DFT results

Within HSE06//r2SCAN+rVV10, the reaction H(surface) + HF(g) → F(surface) + H2(g) on Ge(111):H, one H on each top Ge atom, after substituting F for 4.8 H per nm² (A = 1.25 nm² per surface cell) (remark: r2SCAN+rVV10 missed its lab check on metals) is found to have a mean energy of reaction for building up this coverage from zero of -0.14 eV and a mean energy change of the reaction on going from 2.4 nm⁻² to this coverage of -0.08 eV.
The reaction 1/2 H2(g) → H(surface) on H adsorbed on clean Mo(100), coverage 15.2 nm⁻² (A = 0.79 nm² per surface cell) was studied in RPBE//r2SCAN+rVV10 (remark: r2SCAN+rVV10 missed its lab check; r2SCAN+rVV10's magnetism here may be an artefact), where its mean energy of reaction for building up this coverage from zero equals -0.48 eV and its mean energy change of the reaction on going from 10.1 nm⁻² to this coverage equals -0.44 eV.
Within RPBE//r2SCAN+rVV10, the reaction 1/2 I2(g) → I(surface) on I adsorbed on clean Si(111)-2×2 (adatom and rest-atom structure), 3.9 atoms/nm² (A = 1.53 nm² per surface cell) (remark: r2SCAN+rVV10 missed its lab check on metals; a rebuilt layer, which a real surface needn't reach) is found to have a mean energy of reaction for building up this coverage from zero of -1.58 eV and a mean energy change of the reaction on going from 2.6 nm⁻² to this coverage of -1.60 eV.
Within rev-vdW-DF2//r2SCAN+rVV10, the reaction 1/2 F2(g) → F(surface) on initially bare 4H-SiC(11-20), after adsorbing 7.5 F per nm² (1.07 nm² cell) (remark: r2SCAN+rVV10 missed its lab check on metals) is found to have a mean energy of reaction for building up this coverage from zero of -4.32 eV and a mean energy change of the reaction on going from 3.7 nm⁻² to this coverage of -4.26 eV.